Q: What does PBE+D3 give for the Pb(Ga) defect (site 2 of 4) in trigonal Ga4TeSe2S in No. 156 (1 in 16) (remark: doubtful: the moment doesn't fit the electron count, so bands are partly filled on this k-mesh)?
A: The M_tot per cell is 0.580 Bohr magnetons and the highest spin magnetic moment among all atomic sites is 0.093 Bohr magnetons.

Q: What does DFT (PBEsol) give for Cd substituting for Ga in Sc2InGaO6 in R3 (1 in 4)?
A: The M_tot per cell is 0.998 Bohr magnetons and the highest spin magnetic moment among all atomic sites is 0.106 Bohr magnetons.

Q: What does HSEsol give for the neutral V(Ge) defect (next to 3 Ge and 1 Si) in monoclinic Ge2Si in No. 12 (under +0.5% of biaxial strain in the (001) plane ({311} on the underlying cubic axes), 36-atom cell) (remark: doubtful)?
A: The M_tot per cell is 2 Bohr magnetons.

Task: estimate the DFT (PBEsol) result for the P(Te) defect in cubic Li3SbTe4 in No. 215 (1 in 16).
Answer: M_tot per cell 1 Bohr magnetons and highest spin magnetic moment among all atomic sites 0.213 Bohr magnetons

Q: What does PBE+U give for I substituting for S in Tl3VS4 in I-43m (1 in 16)?
A: The M_tot per cell is 0.999 Bohr magnetons and the highest spin magnetic moment among all atomic sites is 1.443 Bohr magnetons.

Q: What does DFT (PBE) give for the N(O) defect (4-fold site) in rhombohedral Zn2SnGeO6 in No. 146 (1 in 24)?
A: The M_tot per cell is 1 Bohr magnetons and the highest spin magnetic moment among all atomic sites is 0.554 Bohr magnetons.

Q: What does DFT (PBEsol) give for the Cl(O) defect (4-fold site) in orthorhombic hafnium zirconium titanium oxide (HfZr2TiO8) in No. 42 (1 in 16) (remark: doubtful: it relaxed to a cell whose proportions differ from the given one's by over 8%)?
A: The M_tot per cell is 1 Bohr magnetons and the highest spin magnetic moment among all atomic sites is 0.429 Bohr magnetons.

Task: estimate the DFT (LDA) result for the neutral V(Rb) defect (12-fold site) in tetragonal rubidium tantalum oxide (Rb3TaO8) in No. 121 (24-atom cell).
Answer: M_tot per cell 1 Bohr magnetons and highest spin magnetic moment among all atomic sites 0.092 Bohr magnetons

Task: estimate the DFT (PBE) result for the S(N) defect (site 2 of 2) in beta-Si3N4 in No. 176 (1 in 16).
Answer: M_tot per cell 1 Bohr magnetons and highest spin magnetic moment among all atomic sites 0.069 Bohr magnetons

Task: estimate the revPBE result for the neutral V(N) defect (site 4 of 4) in alpha-Ge3N4 (28-atom cell) (remark: doubtful: the moment doesn't fit the electron count, so bands are partly filled on this k-mesh).
Answer: M_tot per cell 0.545 Bohr magnetons and highest spin magnetic moment among all atomic sites 0.091 Bohr magnetons

Q: What does DFT (PBE) give for the neutral V(Sc) defect (site 2 of 3) in trigonal yttrium scandium nitride (YSc2N3) in No. 164 (36-atom cell) (remark: doubtful: the moment doesn't fit the electron count, so bands are partly filled on this k-mesh)?
A: The M_tot per cell is 1.963 Bohr magnetons and the highest spin magnetic moment among all atomic sites is 0.246 Bohr magnetons.

Task: estimate the PBE0 result for the P(Sn) defect in cubic SnSi3C4 in No. 215 (1 in 4) (remark: doubtful).
Answer: M_tot per cell 0.250 Bohr magnetons and highest spin magnetic moment among all atomic sites 0.006 Bohr magnetons

Q: What does PBE+D3 give for the neutral V(Lu) defect in rhombohedral potassium lutetium fluoride (KLuF4) in No. 166 (24-atom cell)?
A: The M_tot per cell is 1 Bohr magnetons and the highest spin magnetic moment among all atomic sites is 0.581 Bohr magnetons.

Task: estimate the DFT (PBE) result for O substituting for P in In6P3SbAs2 in P31m (1 in 9) (remark: doubtful).
Answer: M_tot per cell 0.000 Bohr magnetons and highest spin magnetic moment among all atomic sites 0.000 Bohr magnetons

Task: estimate the DFT (r2SCAN) result for the Pb(Bi) defect (site 3 of 4) in a sheet of SnGeBi4Se8 (12.5% Pb).
Answer: M_tot per cell 0.998 Bohr magnetons and highest spin magnetic moment among all atomic sites 0.113 Bohr magnetons

Task: estimate the r2SCAN+rVV10 result for the neutral V(Ti) defect in orthorhombic barium titanium platinum oxide (Ba4Ti2PtO10) in No. 64 (34-atom cell).
Answer: M_tot per cell 4 Bohr magnetons and highest spin magnetic moment among all atomic sites 0.799 Bohr magnetons

Task: estimate the DFT (PBEsol) result for a neutral Ga vacancy in GaAlP2 in P-4m2 (32-atom cell) (remark: doubtful: the moment doesn't fit the electron count, so bands are partly filled on this k-mesh).
Answer: M_tot per cell 1.889 Bohr magnetons and highest spin magnetic moment among all atomic sites 0.161 Bohr magnetons

Q: What does DFT (PBE) give for the neutral V(Ge) defect (site 10 of 15) in trigonal Ge15Si in No. 156 (48-atom cell) (remark: doubtful)?
A: The M_tot per cell is 0.418 Bohr magnetons and the highest spin magnetic moment among all atomic sites is 0.024 Bohr magnetons.

Q: What does DFT (PBE) give for the O(F) defect (1-fold site) in tetragonal thallium aluminum fluoride (TlAlF4) in No. 140 (1 in 16) (remark: doubtful)?
A: The M_tot per cell is 1 Bohr magnetons.

Task: estimate the PBE+D3 result for the Cd(Al) defect in trigonal indium gallium aluminum nitride (In2Ga3AlN6) in No. 156 (1 in 4) (remark: doubtful: a missing or small moment may come from starting with too little spin, or none).
Answer: M_tot per cell 0.000 Bohr magnetons and highest spin magnetic moment among all atomic sites 0.000 Bohr magnetons

Q: What does DFT (PBEsol) give for the neutral V(Ga) defect (site 2 of 2) in β-Ga2Se3 (30-atom cell)?
A: The M_tot per cell is 0.964 Bohr magnetons and the highest spin magnetic moment among all atomic sites is 0.138 Bohr magnetons.

Task: estimate the DFT (r2SCAN) result for the N(O) defect (site 1 of 3) in B-Ta2O5 (10% N).
Answer: M_tot per cell 1 Bohr magnetons

Task: estimate the revPBE result for the Al(Sn) defect in orthorhombic hafnium tin oxide (HfSnO4) in No. 65 (under +1.6% of biaxial strain in the (100) plane ({110} on the underlying tetragonal axes), 1 in 4) (remark: doubtful).
Answer: M_tot per cell 0.183 Bohr magnetons and highest spin magnetic moment among all atomic sites 0.024 Bohr magnetons

Task: estimate the DFT (LDA) result for the Al(Ge) defect (site 1 of 5) in monoclinic Ge5SiN8 in No. 6 (1 in 10) (remark: doubtful).
Answer: M_tot per cell 0.257 Bohr magnetons and highest spin magnetic moment among all atomic sites 0.160 Bohr magnetons

Task: estimate the DFT (PBE) result for the F(O) defect in LiNbO3-type MgSiO3 (1 in 24).
Answer: M_tot per cell 0.999 Bohr magnetons and highest spin magnetic moment among all atomic sites 0.320 Bohr magnetons

Task: estimate the DFT (r2SCAN) result for the Y(Ca) defect in anhydrite (CaSO4) (1 in 8).
Answer: M_tot per cell 1 Bohr magnetons

Q: What does DFT (PBE) give for the Ba(K) defect in orthorhombic potassium manganese sulfide (K2MnS2) in No. 72 (25% Ba)?
A: The M_tot per cell is 9 Bohr magnetons and the highest spin magnetic moment among all atomic sites is 3.795 Bohr magnetons.

Task: estimate the DFT (PBEsol) result for the H(O) defect in rutile TiO2 (1 in 16) (remark: doubtful).
Answer: M_tot per cell 0.281 Bohr magnetons and highest spin magnetic moment among all atomic sites 0.035 Bohr magnetons

Task: estimate the DFT (PBE) result for the N(O) defect in scheelite SrWO4 (1 in 16).
Answer: M_tot per cell 1 Bohr magnetons and highest spin magnetic moment among all atomic sites 0.502 Bohr magnetons

Task: estimate the DFT (LDA) result for the Ge(B) defect in a sheet of BN (1 in 16).
Answer: M_tot per cell 1 Bohr magnetons and highest spin magnetic moment among all atomic sites 0.649 Bohr magnetons

Task: estimate the rev-vdW-DF2 result for the neutral V(Te) defect (next to 3 Sc) in trigonal Sc2Ge2Te5 in No. 164 (36-atom cell) (remark: doubtful: the moment doesn't fit the electron count, so bands are partly filled on this k-mesh).
Answer: M_tot per cell 1.56 Bohr magnetons and highest spin magnetic moment among all atomic sites 0.211 Bohr magnetons

Q: What does TPSS give for a neutral H vacancy in SrH2 in Fm-3m (24-atom cell) (remark: doubtful: the moment doesn't fit the electron count, so bands are partly filled on this k-mesh)?
A: The M_tot per cell is 0.778 Bohr magnetons and the highest spin magnetic moment among all atomic sites is 0.011 Bohr magnetons.